Simulation summary

According to GGA-PBE, monoclinic In$_{6}$Se$_{7}$ (P2$_{1}$/m) (uniaxial strain ∥ [100]: +1%) has a longest In–neighbour distance in the first coordination sphere of 3.499 Å and an average transverse strain of -0.330 %.
At the GGA-PBEsol level, monoclinic InGaPAs (Pm) (under biaxial strain of -1.2% in the (100) plane) shows a longest In–neighbour distance in the first coordination sphere of 2.614 Å and an ε$_{⊥}$ (normal to the (100) plane) of 1.200 %.
At the GGA-PBEsol level, In5Te3S2 (I4/mmm) (-1.5% uniaxial strain along [100]) (remark: doubtful: the result may have an error that comes from the set-up or the analysis) shows a longest In–neighbour distance in the first coordination sphere of 3.001 Å.
At the r²SCAN level, orthorhombic In$_{3}$GaTe$_{2}$Se$_{2}$ (F222) (uniaxial strain ∥ [001]: +1%) shows a longest In–neighbour distance in the first coordination sphere of 3.563 Å and an average transverse strain of -0.195 %.
At the GGA-PBEsol level, monoclinic In$_{3}$GaAsSb$_{3}$ (Cm) (uniaxial strain ∥ [100]: +0.75%) shows a longest In–neighbour distance in the first coordination sphere of 2.837 Å and an average transverse strain of -0.174 %.
According to GGA-PBEsol, InGaAlP3 (Cm) (+1% uniaxial strain along [010]) has a longest In–neighbour distance in the first coordination sphere of 2.546 Å and an average transverse strain of -0.257 %.